Calculated properties

Within DFT-r2SCAN, the F-43m BAs host with selenium incorporated at 1.56% of the arsenic lattice positions (5.7×10²⁰ cm⁻³) (neutral dopants in a periodic supercell, undoped r2SCAN lattice parameters) (remark: not checked against measurements) is found to have a spin-orbit-induced change in the band-filling energy E_F − E_c of the undoped host at equivalent rigid-band electron doping of -0.001 eV. Zn2SnO4 (P4122) doped with 1.5×10^21 cm^-3 Ti on Zn sites (6.25% substitution) (periodic dopant array (neutral), site among 6 O, lattice not relaxed for doping (undoped r2SCAN), site symmetry 2) was studied in DFT-r2SCAN (remark: not checked against measurements), where its spin-orbit-induced change in the band-filling energy E_F − E_c of the undoped host at equivalent rigid-band electron doping equals 0.000 eV.